Calculated properties

| compound | system | method | remark | IR intensity per cell summed over both in-plane directions [km/mol] |
|---|---|---|---|---|
| α-cristobalite SiO2(101) with 4.9 single silanols per nm² | band of the antisymmetric deformation of CH3 bonded to Al (8 modes per cell) at the reacting site after the step O-SiMe3* + Al2Me6 → O-Al2Me5* + SiMe4 (earlier: SiMe3(NMe2) binds at O-H and loses NMe2 as HNMe2), 1.6 nm² cell | PBEsol | not checked against measurements; the product may have lower forms; rough, from few k-points | 10 |